Within hybrid DFT (HSE06), the orthorhombic NaIO2F2(110) surface (Cmcm) (top layer F, then I, 2 O and F, from the bulk band edges) is found to have an E_vac − E_VBM of 8.82 eV.
Substitutional Ti on the Hf site neighboring an O vacancy (TiHf–VO) in tetragonal HfSiO4 (I41/amd) was studied in hybrid DFT (HSE06), where its E_bind (E_F at the VBM, positive means attraction) equals 0.35 eV, its E_bind (E_F at midgap, positive means attraction) equals 0.56 eV and its E_bind (neutral defects, positive means attraction) equals 0.40 eV.